Formula  Space group  Method  Lowest plasmon energy for the most conductive or the average polarisation [eV]
ZnSc3N2  P63/mmc, #194  r2SCAN, for the best-conducting or the mean polarisation  2.13